First-principles data

With r2SCAN meta-GGA, we obtain for an In atom (bonded to 6 O; 3.93 Å from the defect) at an O vacancy (charge +2; the missing O was bonded to 3 In and 1 Ga; nearest metals In at 2.4 Å, In at 2.5 Å, Ga at 2.7 Å, In at 2.7 Å and Ga at 3.2 Å) in non-crystalline In-Ga oxide of metal composition In:Ga = 1:1 (remark: not checked against measurements; a learned potential made the glass; the structure isn't a minimum in HSE06; without the cell's charged background, about 0.2 eV higher per unit of positive charge; with the core hole its sign may differ) an initial-state In 1s binding-energy shift (relative to its element's mean in the defect-free film) of 0.31 eV and an initial-state In 1s binding-energy shift (relative to the same atom without the defect) of 0.08 eV. With DD-PBE0 on HSE06 geometries, we obtain for the (C_{N} + C_{N}) complex in aluminum nitride (AlN) (charge +1, spin 1/2, about Cs symmetry, nucleus: Al with 2 N at 1.82 Å and 2 C at 1.87 to 1.97 Å, 1.87 Å from the atom with the most spin) (remark: this charge is never the stable one) a quadrupole coupling eQVzz/h of ²⁷Al of 16.5 MHz and a net spin on the atom (in its Voronoi cell) of -0.002 electrons. With HISS, we obtain for H_i in a-In-Si-O (In:Si = 14:1) (Δμ = 0 relative to ½H2, EF = CBM, sample 1 with 152 atoms) (remark: a learned potential made the glass; the activation energy is too high, to judge by measurements on In-Ga-Zn oxides) a lowest formation energy plus long-range migration barrier (charge +1) of 0.23 eV. With r2SCAN+rVV10, we obtain for the band of the C-O stretch of O bonded to C and Hf (mixed with the Si-O stretch of O bonded to Hf and Si; the lower in wavenumber of 2 such; one mode per cell) at the reacting site after the step O-HfCl3* + iPrOH → O-HfCl2(OiPr)* + HCl (earlier: HfCl4 binds at O-H and loses Cl as HCl) on low-cristobalite SiO2(101) (single-silanol coverage: 4.9 nm⁻²) (1.6 nm² surface cell) (remark: not checked against measurements; the product may have lower forms) an infrared intensity (per cell, field normal to the surface) of 250 km/mol. Calculations on Al on Zr's site next to W on Hf's site in HfZrO4 (Pc) (polar orthorhombic phase, Hf and Zr in alternate (001) planes, charge 0, spin 1/2, about C1 symmetry) with HSE06 hybrid DFT yield a net spin on all the Al atoms of 0.00 electrons, a net spin on all the Hf atoms of 0.02 electrons, a net spin on all the O atoms of 0.21 electrons, a net spin on all the W atoms of 0.75 electrons and a net spin on all the Zr atoms of 0.02 electrons. Calculations on an O atom (bonded to C, and to La of the surface; accepting an H bond from O) of intact adsorbed acetylacetone (enol) on bare hexagonal La2O3(0001) (coverage 0.83 per nm²) with r2SCAN on r2SCAN+rVV10 geometries (remark: at best metastable, as a reacted form is lower; a little less sure, as it converged slowly) yield a Bader charge of O (with the core hole, counting its charge) of -0.75 e and an adsorbate's gain of Bader electrons with the core hole (which overstates the charge transfer) of 0.21. With RPBE//r2SCAN+rVV10, we obtain for the reaction Cd(NMe2)2* → Cd vacancy + Cd(NMe2)2(g) at a top Cd atom (originally bonded to 7 F) on CdF2 surface with (111) orientation (1.50 nm² supercell) (remark: not checked against measurements; a state may be metastable) a desorption energy of the etch product of 0.80 eV. Calculations on the reaction Si-O + CH3OH → Si-OCH3 + H-O of one molecule with one Si-O bond in organosilicate glass (SiCOH) with CH2 as a quarter of its bridges (modelled as Si32C16O48H32) (at one 1.64 Å bond picked for a low transition state, with the attacked Si bonded to 3 O and 1 C, and the leaving O to 2 Si at an angle of 131° to the bond) with r2SCAN+rVV10 (remark: the glass is a bond-switching model) yield a zero-point correction to the energy of the molecule beside the bond before it reacts (relative to the free gas and the empty glass) of 0.05 eV and a zero-point correction to the reaction energy (from the free gas and the empty glass) of 0.09 eV. Calculations on an ordered monolayer of the thiol C6HF5S (R-SH → RS* + ½ H2, R = pentafluorophenyl) on unmodified ruthenium (0001) (grafting density 2.65 molecules/nm², 1 per simulation cell) with r2SCAN+rVV10 on rev-vdW-DF2 geometries (remark: this kind of calculation missed its lab check; such changes were mostly too negative; a ring has leant over, and binds through its carbons) yield a change in work function on coating of 0.33 eV. Calculations on CH3 coadsorbed with a pre-existing CH3CH(CH3)O adlayer (4.4 per nm²) on Si-terminated C54-TiSi2(111) (supercell area of 1.36 nm²) with RPBE//rev-vdW-DF2 (remark: the same calculation in rev-vdW-DF2 missed its lab check on clean surfaces; the surface itself rearranges; the layer rearranges into a higher form than its reference, and a lower one may exist; an adsorbed state may be short-lived; the layer has a lower arrangement that the search missed; the search may have missed a lower arrangement of the layer) yield an adsorption energy (negative if bound) of -0.67 eV and a change in adsorption energy from the clean surface (positive if weaker) of 1.05 eV. With ωB97M-V/SMD//B3LYP-D4, we obtain for the rupture of the Zr–N linkage of ZrF3-NH2, a molecular model of the oxidised zirconium nitride surface, by the F⁻ anion in aqueous medium (3 additional explicit water molecules, 1 M etchant, pathway in which the metal first binds the incoming group) (remark: this method missed its lab check; the metal has fewer neighbors than in many solids, so may react far more easily than its film; the metal may hold too few waters; ωB97M-V's barriers on metals are below measured ones) a gas-phase electronic part of the Gibbs energy barrier at 25 °C of 69.0 kJ/mol, a continuum solvation part of the Gibbs energy barrier at 25 °C of -28.5 kJ/mol, a zero-point part of the Gibbs energy barrier at 25 °C of 2.1 kJ/mol, a thermal enthalpy part of the Gibbs energy barrier at 25 °C of -3.7 kJ/mol and an entropic (-TΔS) part of the Gibbs energy barrier at 25 °C of 8.8 kJ/mol. With r2SCAN meta-GGA, we obtain for the point defect Rh_{Zr} in tetragonal zirconium silicate (ZrSiO4) (I4_1/amd, No. 141) a distance from the Rh atom to its nearest neighbour, O (charge +2) of 2.00 Å, a displacement of the Rh atom from the lattice site (charge +2) of 0.31 Å, a distance from the Rh atom to its nearest neighbour, O (charge +1) of 2.00 Å, a displacement of the Rh atom from the lattice site (charge +1) of 0.34 Å, a distance from the Rh atom to its nearest neighbour, O (charge 0) of 1.97 Å and a displacement of the Rh atom from the lattice site (charge 0) of 0.47 Å. Calculations on the (Fe_{Ga} + Be_{Ga}) complex in beta-gallium oxide (C2/m, No. 12) (charge 0, at a 6-fold site of Ga and a 4-fold site of Ga, C1 symmetry, atom: the defect's Be, with 3 O as neighbours) with r2SCAN meta-GGA yield an on-site force constant (stiffest axis, with all other atoms held) of 21.0 eV/Å², an on-site force constant (middle axis, with all other atoms held) of 16.9 eV/Å² and an on-site force constant (softest axis, with all other atoms held) of 4.53 eV/Å². Calculations on chromium diffusing by the vacancy mechanism in cubic niobium carbide (NbC) (Fm-3m, No. 225) (on the Nb sublattice, in a pair with one Nb vacancy) with RPBE on r2SCAN geometries yield a magnetic moment of Cr (at the transition state) of 1.00 μB. With r2SCAN meta-GGA, we obtain for hafnium diffusion along the Σ5 (210)[001] symmetric tilt grain boundary in fcc rhodium (remark: this method missed its lab check) an energy of the substitutional Hf above the most stable state of Hf there of 0.00 eV, an energy of the pair of substitutional Hf and a vacancy on Rh sites above the most stable state of Hf there of 0.34 eV and an energy of the Hf interstitial or interstitialcy above the most stable state of Hf there of 1.02 eV. Calculations on an As vacancy with added F near the interface of Al2O3 on cation-terminated In0.5Ga0.5As(001) (7.9 Å into the In0.5Ga0.5As from interface 1, the upper cation-terminated (001) face of In0.5Ga0.5As against Al2O3) with r2SCAN meta-GGA (remark: one site in one model; not checked against measurements) yield a passivation reaction energy (negative if exothermic) exchanging atoms with F2 molecules (Fermi level at mid-gap of In0.5Ga0.5As) of -3.94 eV and a passivation reaction energy (negative if exothermic) from HF, releasing 1/2 H2 (Fermi level at mid-gap of In0.5Ga0.5As) of -1.13 eV. Calculations on interstitial Ar in MgZnO2 (Pmc21) (an ordered alloy) with DD-RSH-CAM (remark: the carriers may be the host's own; a lower state may be missing; a further charge may be stable; this method missed its lab check) yield a lowest stable charge of 0.00 e. With RPBE//rev-vdW-DF2, we obtain for surface-bound AlI3 on aluminum-terminated Ni2Al3(10-11) (remark: the same calculation in rev-vdW-DF2 missed its lab check on binding energies; some starts fell apart, so it may be short-lived) a harmonic free energy of adsorption at 10 Pa (200 °C) of -0.62 eV, a harmonic free energy of adsorption at 10 Pa (300 °C) of -0.35 eV and a harmonic free energy of adsorption at 10 Pa (400 °C) of -0.09 eV. With PBEsol ΔSCF on r2SCAN geometries, we obtain for the (Si_{Hf} + N_{O}) complex in hafnon (hafnium silicate) (charge -1, atom: O with 2 Si at 1.64 to 1.74 Å and 1 Hf at 2.17 Å, 1.7 Å from the defect) (remark: such values missed their lab check) a core-level O 1s binding-energy shift (relative to the perfect crystal) of 0.78 eV. Calculations on the recoil ejection of Cl from the surface of aminated monoclinic HfO2(001), with 3.8 bridging NH2 and 3.8 bridging OH per nm², then modified (added HCl: 1.9 per nm²) (outward normal impulse on the chlorine atom, bound to the surface via 2 hafnium neighbors and recessed 0.96 Å from the highest atom, recoil energy 6.975 eV, one trajectory in a 1.06 nm² cell at 0 K) with r2SCAN molecular dynamics yield a rise of the Cl (at 65.68 fs) of 3.51 Å, a rise of the Cl (at 77.68 fs) of 4.05 Å, a rise of the Cl (at 89.68 fs) of 4.56 Å and a rise of the Cl (at 101.68 fs) of 5.04 Å. Calculations on Ia-3 In2O3 with 4.8×10²⁰ Ti atoms/cm³ occupying 1.56% of the In positions (r2SCAN cell dimensions of the dopant-free crystal, periodic neutral dopants on 6-coordinate sites with O ligands, local point group 2, spin-orbit effects excluded) with TASK on r2SCAN geometries (remark: not checked against measurements; another form is close in energy, and other methods may prefer it) yield a Fermi level above the conduction band edge of 0.736 eV. With PBEsol (partly with r2SCAN force constants) + T-matrix and Boltzmann transport, we obtain for the point defect Mg_{i} in gallium antimonide (GaSb) (q = +2, defect density 1×10²⁰ cm⁻³, without phonon-carrier scattering) (remark: the same calculation in r2SCAN missed its lab check on dopants that give free carriers; the defect's scattering is probably a little low; the host's gap nearly or wholly closes in this functional) a reduction of the lattice thermal conductivity at 300 K of 22 % and an added thermal resistivity at 300 K of 9.5 m K/kW. With PBEsol on r2SCAN geometries, we obtain for Na_{i} diffusion in hexagonal hafnium diboride (HfB2) (P6/mmm, No. 191) (remark: not checked against measurements; may not be converged with the cell's size) a solution energy at the highest saddle (against bulk Na) of 13.30 eV. With HSE06 hybrid DFT, we obtain for Ge on Al's site next to a vacancy of O in alpha-Al2O3 (R-3c) (net spin 0 μB at charge +3 and 1 μB at charge +2, in a metastable form at charge +2) (remark: one charge is never the lowest (negative U); the pair isn't bound at some charges) a transition level above valence band (+3/+2) of 2.83 eV and a transition level below conduction band (+3/+2) of 5.28 eV. Calculations on the point defect Zr_{Zn} in sphalerite (zinc sulfide) with HSE06 hybrid DFT yield an emission width at 300 K (hole capture at charge +1) of 0.36 eV. Calculations on one impact of a neutral 25 eV Cl atom on p(2×2)-reconstructed Si(100) (initially bare, buckled dimers) after an uptake of 13.5 F atoms nm⁻² (0° incidence, aim 0.1 Å from the highest Si atom, line of flight 1.30 Å from F at +0.8 Å and 1.50 Å from F at +0.6 Å relative to the top, T_slab = 0 K, at the peak of the force on the projectile) with r2SCAN+rVV10 on r2SCAN geometries (remark: not checked against measurements; one trajectory, not a mean) yield a potential energy (relative to the slab at rest and the projectile far away) of 12.93 eV. With DFT (PBEsol), we obtain for H diffusion along the coincidence interface of Ir(111) with Ta-terminated WC-type TaN(0001) (matched at 16:13 surface cells, rotated by 13.9°, TaN strained by 2.7% and 2.7%) (remark: the same calculation in r2SCAN missed its lab check; an idealized interface) a migration barrier of the interstitial H (along [-101]) of 1.16 eV and a migration barrier of the interstitial H (along [1-21]) of 1.16 eV. With DFT (PBEsol), we obtain for the point defect Zr_{i} in alpha-quartz germanium dioxide (P3_121, No. 152) (ground-state configuration along the migration path) (remark: a rival form or path lies close; not checked against measurements) a lowest principal value of the elastic dipole (positive if it expands the crystal) (charge +4, Fermi level at the valence band top) of -4.8 eV, a middle principal value of the elastic dipole (positive if it expands the crystal) (charge +4, Fermi level at the valence band top) of -0.3 eV and a highest principal value of the elastic dipole (positive if it expands the crystal) (charge +4, Fermi level at the valence band top) of 5.2 eV. Calculations on the etch step (*N)2SiF2 + CH3F(g) → (*N)SiF3 + *N(CH3) (CH3F breaking the Si-N back bond; once the site has reacted with 1 HF; the site also has a dative bond to *NH2) on β-Si3N4(0001) with 6.0 F and 6.0 NH per nm² (1.50 nm² cell) with RPBE//r2SCAN+rVV10 (remark: not checked against measurements) yield an adsorption energy before reaction (negative if bound) of 0.03 eV and a reaction energy (from the separated reactants to the product) of 1.25 eV. Calculations on an N atom (in C5H8N2; bonded to 3 C; one of 2 alike) of reacted 1,3-dimethylimidazol-2-ylidene (turned into C5H8N2O (with O from the slab, with no bond to the surface)) on bare Cu2O(111) surface (coverage 0.81 × 10¹⁴ cm⁻²) with HSE06 ΔSCF on r2SCAN+rVV10 geometries (remark: not checked against measurements; another termination may be more stable; the surface is metastable, as it has a lower form; includes a rearrangement of the slab; other products may be lower; less sure, as electrons probably drifted into a level that the hole pulls down) yield a core-level N 1s binding-energy shift (relative to N bonded to 3 C in gaseous IMe) of 0.58 eV. With r2SCAN with HSE06 band edges, we obtain for the point defect Fe_{i} in cubic ordered AlSb0.125As0.875 (F-43m, No. 216) (ordered alloy) (remark: a lower state may be missing; less sure for a partly filled d or f shell) a transition level above valence band (+1/0) of 1.24 eV and a transition level below conduction band (+1/0) of 0.41 eV. With RPBE, we obtain for cubic platinum dialuminide (PtAl2) (Fm-3m, No. 225) (C1 (fluorite) structure, fully relaxed tensile deformation in the [221] direction) a true tensile stress (at 1% tensile strain) of 1.16 GPa, a true tensile stress (at 2.5% tensile strain) of 2.81 GPa, a true tensile stress (at 5% tensile strain) of 5.68 GPa, a true tensile stress (at 7.5% tensile strain) of 8.20 GPa and a true tensile stress (at 10% tensile strain) of 9.96 GPa.